Simulation summary

monoclinic TmTiO₃Cl (space group C2/m, no. 12) was studied in r²SCAN, where its number of electrons in occupied 3p states per Cl atom equals 5.4 and its centroid of the occupied Cl 3p PDOS (E_VBM = 0) equals -1.57 eV.

Within r²SCAN, Sr5Ga2Sb (space group I4/mcm) is found to have a number of electrons in occupied 5p states per Sb atom of 4.9 and a Sb 5p-band center vs. E_F (occupied states) of -2.32 eV.

Within r²SCAN, cubic CoMnTe (space group F-43m, no. 216) is found to have a number of electrons in occupied 5p states per Te atom of 4.4 and a Te 5p-band center vs. E_F (occupied states) of -5.15 eV.

triclinic C₁₆H₁₂BrNO₅S (space group P-1, no. 2) was studied in r2SCAN+rVV10, where its number of electrons in occupied 2p states per C atom equals 2.7, its centroid of the occupied C 2p PDOS (E_VBM = 0) equals -5.01 eV, its number of electrons in occupied 1s states per H atom equals 0.7, its centroid of the occupied H 1s PDOS (E_VBM = 0) equals -5.60 eV, its number of electrons in occupied 2p states per O atom equals 4.6 and its centroid of the occupied O 2p PDOS (E_VBM = 0) equals -3.90 eV.

LaNiCuGaSn (space group P4/nmm) was studied in r²SCAN, where its number of electrons in occupied 5d states per La atom equals 2.2, its La 5d-band center vs. E_F (occupied states) equals -2.38 eV, its number of electrons in occupied 4f states per La atom equals 0.2, its La 4f-band center vs. E_F (occupied states) equals -1.64 eV, its number of electrons in occupied 3d states per Ni atom equals 8.9 and its Ni 3d-band center vs. E_F (occupied states) equals -1.77 eV.

Within r2SCAN+rVV10, C7H12Cl2O (space group P-1) is found to have a number of electrons in occupied 2p states per C atom of 2.9, a centroid of the occupied C 2p PDOS (E_VBM = 0) of -4.59 eV, a number of electrons in occupied 1s states per H atom of 0.7, a centroid of the occupied H 1s PDOS (E_VBM = 0) of -4.81 eV, a number of electrons in occupied 2p states per O atom of 4.6 and a centroid of the occupied O 2p PDOS (E_VBM = 0) of -3.28 eV.

Gd3AlC (space group Pm-3m) was studied in r²SCAN, where its number of electrons in occupied 5d states per Gd atom equals 1.9, its Gd 5d-band center vs. E_F (occupied states) equals -1.64 eV, its number of electrons in occupied 4f states per Gd atom equals 7.0, its Gd 4f-band center vs. E_F (occupied states) equals -4.80 eV, its number of electrons in occupied 3p states per Al atom equals 2.5 and its Al 3p-band center vs. E_F (occupied states) equals -0.87 eV.

MgFe(SeO4)2 (space group I-4m2) was studied in r2SCAN+U, where its number of electrons in occupied 3d states per Fe atom equals 6.1, its centroid of the occupied Fe 3d PDOS (E_VBM = 0) equals -3.42 eV, its number of electrons in occupied 4p states per Se atom equals 1.4, its centroid of the occupied Se 4p PDOS (E_VBM = 0) equals -7.41 eV, its number of electrons in occupied 2p states per O atom equals 4.9 and its centroid of the occupied O 2p PDOS (E_VBM = 0) equals -4.26 eV.